Calculated properties

MACE-MPA-0 (machine-learned potential) run on Mn4NbZr3 (Pmmm) finished: lowest optical phonon frequency at Γ (imaginary shown as negative) = 76.86 1/cm
SevenNet-l3i5 (machine-learned potential) run on Zn3Cu2Mn3 (Immm) finished: lowest optical phonon frequency at Γ (imaginary shown as negative) = 109.0 1/cm
PET-MAD-S 1.6 (machine-learned potential) run on WSrF6 (C2/m) (remark: doubtful: it relaxed to a cell whose proportions differ from the given one's by over 8%) finished: lowest optical phonon frequency at Γ (imaginary shown as negative) = 65.91 1/cm
DFT-PBEsol run on Cr2CdGeO6 (R3) finished: lowest optical phonon frequency at Γ (imaginary shown as negative) = 112.6 1/cm